Calculated properties

With r2SCAN, we obtain for Ba4MgZn3Al2 (space group Cm) a mean distance from Zn to its 3 nearest neighbours of 2.657 Å and a mean distance from Mg to its 3 nearest neighbours of 2.861 Å.